DFT results

At the r2SCAN+rVV10 level, a single Ar atom on a freestanding 1H-WSe2 monolayer with one Se vacancy in the top surface (transition-state structure for through-plane transport) (remark: bonds of the sheet break open; new bonds form within the sheet; within the noise) shows an imaginary frequency along the reaction coordinate with the sheet fixed of 68 cm-1.